At the r2SCAN+rVV10 with HSE06 band edges level, Cmcm YGe3(010) on Fm-3m LiF(100) (remark: this method failed a lab check: a barrier's change between two metals on one substrate) shows a Schottky barrier to the conduction band of 3.23 eV and a Schottky barrier to the valence band of 8.62 eV.